Simulation summary

formula	case	functional	remark	isotropic ¹¹⁵In hyperfine coupling [MHz]	principal ¹¹⁵In hyperfine value (smallest in size) [MHz]	principal ¹¹⁵In hyperfine value (middle in size) [MHz]	principal ¹¹⁵In hyperfine value (largest in size) [MHz]
am-InGaZnO₄	In atom (neighbours O at 2.08, 2.09, 2.18, 2.21 and 2.23 Å; nearest metal Ga at 3.08 Å; 4.6 Å from the defect) at an O vacancy (charge +1; the missing O was bonded to 1 In, 1 Ga and 1 Zn; nearest metals Ga at 1.7 Å, Zn at 2.1 Å, In at 2.4 Å, Zn at 3.0 Å and Ga at 3.5 Å)	HSE06 on r2SCAN geometries	not checked against measurements; a learned potential made the glass; this method's Ga and In couplings were 30 to 70% too small in two measured radicals; the isotropic part lacks core polarization; this form is never the stable one in HSE06	44.3	42.3	42.6	47.9
amorphous InGaZnO_x (In/Ga/Zn molar ratio 2/3/1)	In atom (neighbours O at 2.16, 2.18, 2.20, 2.24, 2.30 and 2.32 Å; nearest metal Ga at 3.12 Å; 2.5 Å from the defect) at an O vacancy (charge +1; the missing O was bonded to 3 In; nearest metals In at 2.0 Å, In at 2.1 Å, In at 2.5 Å, Zn at 3.4 Å and Ga at 3.5 Å)	HSE06 on r2SCAN geometries	not checked against measurements; a learned potential made the glass; this method's Ga and In couplings were 30 to 70% too small in two measured radicals; the isotropic part lacks core polarization; this form is never the stable one in HSE06	92.0	89.0	89.0	99.0
amorphous In-Ga-Zn oxide (In:Ga:Zn = 4:1:1)	In atom (neighbours O at 2.07, 2.12, 2.13, 2.13 and 2.32 Å; nearest metal Zn at 3.10 Å; 4.06 Å from the defect) at an O vacancy (charge +1; the missing O was bonded to 2 In and 1 Ga; nearest metals In at 1.9 Å, In at 2.0 Å, Ga at 2.8 Å, In at 3.2 Å and In at 4.0 Å)	LAK on r2SCAN geometries	not checked against measurements; a learned potential made the glass; it may ionize in a larger cell; the isotropic part lacks core polarization; this form is never the stable one in HSE06	99.0	97.0	97.0	105
In-Zn-O in the amorphous phase (In:Zn at. ratio 2:1)	In atom (neighbours O at 2.15, 2.16, 2.18, 2.19 and 2.24 Å; nearest metal Zn at 3.00 Å; 3.81 Å from the defect) at an O vacancy (charge +1; the missing O was bonded to 3 In and 1 Zn; nearest metals In at 1.8 Å, In at 2.2 Å, Zn at 2.2 Å, In at 2.8 Å and In at 3.6 Å)	DFT (r2SCAN)	not checked against measurements; a learned potential made the glass; it may ionize in a larger cell; this method's Ga and In couplings were 30 to 70% too small in two measured radicals; the isotropic part lacks core polarization; this form is never the stable one in HSE06	85.9	84.8	85.2	87.8
amorphous InGaZnO_x (In/Ga/Zn molar ratio 5/1/6)	In atom (neighbours O at 2.09, 2.13, 2.19, 2.29, 2.45 and 2.54 Å; nearest metal Zn at 2.98 Å; 5.24 Å from the defect) at an O vacancy (charge +1; the missing O was bonded to 1 In and 3 Zn; nearest metals In at 2.0 Å, Zn at 2.4 Å, Zn at 2.5 Å, Zn at 2.7 Å and Zn at 3.7 Å)	DFT (r2SCAN)	not checked against measurements; a learned potential made the glass; this method's Ga and In couplings were 30 to 70% too small in two measured radicals; the isotropic part lacks core polarization; this form is never the stable one in HSE06	40.9	39.1	39.3	44.3
In-Ga-O in the amorphous phase (In:Ga at. ratio 1:1)	In atom (neighbours O at 2.06, 2.11, 2.15, 2.20, 2.23 and 2.43 Å; nearest metal In at 3.30 Å; 4.75 Å from the defect) at an O vacancy (charge +1; the missing O was bonded to 2 In and 1 Ga; nearest metals Ga at 1.7 Å, In at 1.9 Å, In at 2.7 Å, Ga at 3.1 Å and Ga at 3.3 Å)	DFT (r2SCAN)	not checked against measurements; a learned potential made the glass; this method's Ga and In couplings were 30 to 70% too small in two measured radicals; the isotropic part lacks core polarization; this form is never the stable one in HSE06	43.3	42.3	42.3	45.3
In-Ga-O in the amorphous phase (In:Ga at. ratio 1:2)	In atom (neighbours O at 2.03, 2.06, 2.08 and 2.14 Å; nearest metal Ga at 3.00 Å; 2.37 Å from the defect) at an O vacancy (charge +1; the missing O was bonded to 1 In and 2 Ga; nearest metals Ga at 1.5 Å, Ga at 1.9 Å, In at 2.4 Å, Ga at 3.5 Å and Ga at 3.5 Å)	DFT (r2SCAN)	not checked against measurements; a learned potential made the glass; this method's Ga and In couplings were 30 to 70% too small in two measured radicals; the isotropic part lacks core polarization; this form is never the stable one in HSE06	120	110	111	138
amorphous InGaZnO_x (In/Ga/Zn molar ratio 1/2/1)	In atom (neighbours O at 2.09, 2.11, 2.18, 2.21 and 2.23 Å; nearest metal Ga at 2.88 Å; 2.44 Å from the defect) at an O vacancy (charge +1; the missing O was bonded to 3 In and 1 Ga; nearest metals In at 2.4 Å, In at 2.4 Å, In at 2.6 Å, Ga at 2.9 Å and Zn at 3.1 Å)	LAK on r2SCAN geometries	not checked against measurements; a learned potential made the glass; it may ionize in a larger cell; the isotropic part lacks core polarization; this form is never the stable one in HSE06	508	499	500	524
amorphous InGaZnO_x (In/Ga/Zn molar ratio 3/1/1)	In atom (neighbours O at 2.06, 2.09, 2.29 and 2.30 Å; H at 1.79 Å; nearest metal Zn at 3.14 Å; 1.79 Å from the defect) at an O vacancy holding one H (charge 0; as H on metal; the missing O was bonded to 4 In; nearest metals In at 2.1 Å, In at 2.1 Å, In at 2.6 Å, In at 2.6 Å and In at 2.9 Å)	DFT (r2SCAN)	not checked against measurements; a learned potential made the glass; it may ionize in a larger cell; this method's Ga and In couplings were 30 to 70% too small in two measured radicals; the isotropic part lacks core polarization; this form is never the stable one in HSE06	454	438	439	486
amorphous InGaZnO_x (In/Ga/Zn molar ratio 4/2/3)	In atom (neighbours O at 2.14, 2.15, 2.16, 2.17, 2.21 and 2.27 Å; nearest metal Zn at 3.20 Å; 4.55 Å from the defect) at an O vacancy (charge +1; the missing O was bonded to 2 In and 2 Zn; nearest metals In at 1.9 Å, Zn at 2.2 Å, In at 2.3 Å, Zn at 2.6 Å and In at 3.4 Å)	LAK on r2SCAN geometries	not checked against measurements; a learned potential made the glass; the isotropic part lacks core polarization; this form is never the stable one in HSE06	33.8	31.5	31.8	37.9
amorphous InGaZnO_x (In/Ga/Zn molar ratio 2/1/2)	In atom (neighbours O at 2.07, 2.15, 2.21, 2.23, 2.23 and 2.25 Å; nearest metal Zn at 3.02 Å; 4.19 Å from the defect) at interstitial H (charge 0; as H on metal; nearest metals Zn at 1.7 Å, Zn at 2.8 Å, Ga at 2.9 Å, In at 3.2 Å and In at 3.3 Å)	HSE06 on r2SCAN geometries	a learned potential made the glass; the structure isn't a minimum in HSE06; this method's Ga and In couplings were 30 to 70% too small in two measured radicals; the isotropic part lacks core polarization; this form is never the stable one in HSE06	-26.8	-25.1	-27.4	-27.8
In-Ga-O in the amorphous phase (In:Ga at. ratio 1:5)	In atom (neighbours O at 2.08, 2.11, 2.15, 2.19 and 2.44 Å; nearest metal Ga at 3.15 Å; 4.59 Å from the defect) at an O vacancy (charge +1; the missing O was bonded to 4 Ga; nearest metals Ga at 1.9 Å, Ga at 2.1 Å, Ga at 2.4 Å, Ga at 2.4 Å and Ga at 3.2 Å)	HSE06 on r2SCAN geometries	not checked against measurements; a learned potential made the glass; this method's Ga and In couplings were 30 to 70% too small in two measured radicals; the isotropic part lacks core polarization; this form is never the stable one in HSE06	223	219	219	232
amorphous InGaZnO_x (In/Ga/Zn molar ratio 2/1/1)	In atom (neighbours O at 2.13, 2.14, 2.15, 2.18, 2.25 and 2.33 Å; nearest metal In at 3.22 Å; 5.32 Å from the defect) at an O vacancy (charge +1; the missing O was bonded to 1 Ga and 2 Zn; nearest metals Ga at 1.8 Å, Zn at 2.0 Å, Zn at 2.8 Å, Zn at 3.0 Å and Zn at 3.3 Å)	HSE06 on r2SCAN geometries	not checked against measurements; a learned potential made the glass; this method's Ga and In couplings were 30 to 70% too small in two measured radicals; the isotropic part lacks core polarization; this form is never the stable one in HSE06	76.0	71.4	71.9	84.7
In-Ga-O in the amorphous phase (In:Ga at. ratio 2:1)	In atom (neighbours O at 2.08, 2.08, 2.14, 2.23 and 2.24 Å; nearest metal Ga at 2.93 Å; 4.87 Å from the defect) at an O vacancy (charge +1; the missing O was bonded to 4 In; nearest metals In at 2.1 Å, In at 2.2 Å, In at 2.3 Å, In at 2.7 Å and Ga at 3.6 Å)	HSE06 on r2SCAN geometries	not checked against measurements; a learned potential made the glass; this method's Ga and In couplings were 30 to 70% too small in two measured radicals; the isotropic part lacks core polarization; this form is never the stable one in HSE06	82.6	79.8	79.9	88.2
amorphous In-Ga-Zn oxide (In:Ga:Zn = 2:1:3)	In atom (neighbours O at 2.08, 2.12, 2.19, 2.29 and 2.40 Å; nearest metal Zn at 3.35 Å; 4.86 Å from the defect) at an O vacancy (charge +1; the missing O was bonded to 1 Ga and 3 Zn; nearest metals Ga at 1.8 Å, Zn at 1.9 Å, Zn at 2.4 Å, Zn at 2.4 Å and Zn at 3.3 Å)	DFT (r2SCAN)	not checked against measurements; a learned potential made the glass; it may ionize in a larger cell; this method's Ga and In couplings were 30 to 70% too small in two measured radicals; the isotropic part lacks core polarization; this form is never the stable one in HSE06	103	100	100	108
amorphous InGaZnO_x (In/Ga/Zn molar ratio 1/1/2)	In atom (neighbours O at 2.12, 2.12, 2.34 and 2.35 Å; H at 2.42 Å; nearest metal Zn at 2.84 Å; 1.94 Å from the defect) with the most spin in its sphere at an O vacancy holding one H (charge 0; as H on metal; the missing O was bonded to 1 In and 3 Zn; nearest metals Zn at 1.7 Å, In at 1.9 Å, Zn at 2.1 Å, Zn at 2.6 Å and Zn at 3.5 Å)	DFT (r2SCAN)	not checked against measurements; a learned potential made the glass; it may ionize in a larger cell; this method's Ga and In couplings were 30 to 70% too small in two measured radicals; the isotropic part lacks core polarization; this form is never the stable one in HSE06	5757	5690	5693	5889
amorphous In-Ga-Zn oxide (In:Ga:Zn = 3:2:1)	In atom (neighbours O at 2.09, 2.10, 2.13, 2.15, 2.42 and 2.51 Å; nearest metal Ga at 3.09 Å; 2.32 Å from the defect) at an O vacancy (charge +1; the missing O was bonded to 2 In and 2 Ga; nearest metals In at 2.1 Å, Ga at 2.3 Å, In at 2.3 Å, Ga at 2.4 Å and In at 3.0 Å)	LAK on r2SCAN geometries	not checked against measurements; a learned potential made the glass; it may ionize in a larger cell; the isotropic part lacks core polarization; this form is never the stable one in HSE06	126	125	126	128
In-Zn-O in the amorphous phase (In:Zn at. ratio 1:5)	In atom (neighbours O at 2.13, 2.13, 2.15, 2.17 and 2.18 Å; nearest metal Zn at 2.97 Å; 5.35 Å from the defect) at an O vacancy (charge +1; the missing O was bonded to 4 Zn; nearest metals Zn at 1.9 Å, Zn at 1.9 Å, Zn at 2.0 Å, Zn at 2.1 Å and Zn at 3.5 Å)	DFT (r2SCAN)	not checked against measurements; a learned potential made the glass; it may ionize in a larger cell; this method's Ga and In couplings were 30 to 70% too small in two measured radicals; the isotropic part lacks core polarization; this form is never the stable one in HSE06	54.3	53.5	53.6	55.8
In-Zn-O in the amorphous phase (In:Zn at. ratio 1:3)	In atom (neighbours O at 2.11, 2.18, 2.19 and 2.27 Å; nearest metal Zn at 3.01 Å; 2.17 Å from the defect) with the most spin in its sphere at an O vacancy (charge +1; the missing O was bonded to 2 In and 1 Zn; nearest metals Zn at 1.8 Å, In at 2.2 Å, In at 2.3 Å, Zn at 3.2 Å and Zn at 3.3 Å)	LAK on r2SCAN geometries	not checked against measurements; a learned potential made the glass; it may ionize in a larger cell; the isotropic part lacks core polarization; this form is never the stable one in HSE06	3696	3616	3626	3848
In-Zn-O in the amorphous phase (In:Zn at. ratio 1:2)	In atom (neighbours O at 2.05, 2.05, 2.14, 2.19 and 2.35 Å; nearest metal Zn at 2.84 Å; 4.97 Å from the defect) at an O vacancy holding one H (charge 0; as H on metal; the missing O was bonded to 1 In and 3 Zn; nearest metals In at 1.9 Å, Zn at 1.9 Å, In at 2.4 Å, In at 2.6 Å and Zn at 3.2 Å)	HSE06 on r2SCAN geometries	not checked against measurements; a learned potential made the glass; it may ionize in a larger cell; this method's Ga and In couplings were 30 to 70% too small in two measured radicals; the isotropic part lacks core polarization; this form is never the stable one in HSE06	34.5	32.9	33.2	37.4
amorphous InGaZnO_x (In/Ga/Zn molar ratio 1/3/6)	In atom (neighbours O at 2.08, 2.14, 2.16, 2.18 and 2.19 Å; nearest metal Zn at 2.93 Å; 3.89 Å from the defect) at an O vacancy holding one H (charge 0; as H on metal; the missing O was bonded to 1 In and 2 Zn; nearest metals Zn at 1.8 Å, In at 2.2 Å, Zn at 2.5 Å, Zn at 2.8 Å and Zn at 3.0 Å)	LAK on r2SCAN geometries	not checked against measurements; a learned potential made the glass; it may ionize in a larger cell; the isotropic part lacks core polarization; this form is never the stable one in HSE06	81.0	73.0	74.0	95.0